First-principles data

Calculations on LuNi2B2C (lutetium nickel borocarbide) (No. 139) (+1% axial strain in the [001] direction) with SCAN+rVV10 yield a volume of 10.3 Å³/atom.